Computed values

formula; theory; calculated Kane energy of the transition across the least direct gap [eV]; calculated height of the onset of absorption above the band gap [eV]; birefringence at 589 nm; refractive index at 589 nm
rhombohedral cuprous ferrite; r2SCAN+U; 0.30; 0.23; 0.281; 2.88